{"compound": "CuAgSr2O4", "space_group": "P4/mmm", "method": "HSE06", "calculated band gap E_g [eV]": 0.0}
{"compound": "CoYNaCl6", "space_group": "P-31c", "method": "HSE06", "calculated band gap E_g [eV]": 4.5}